Calculated properties

r²SCAN run on ordered Sc0.75Al0.25N (100) surface (I4/mmm), 4.4 Å thin film finished: calculated direct band gap = 1.317 eV
r²SCAN run on IrPtGe2 (100) surface (Pmn21), 3.7 Å thin film finished: average nearest-neighbor distance = 2.466 Å, distance between the top and bottom atomic planes of the slab = 2.628 Å, shortest interatomic distance = 2.466 Å
PBE+D3(BJ) run on SbAs7S12 (Pm) finished: CBM effective mass = 0.36 m0
PBE run on PtNiSi2 (100) surface (Pmn21), 8.8 Å thin film finished: calculated energy gap = 0.00 eV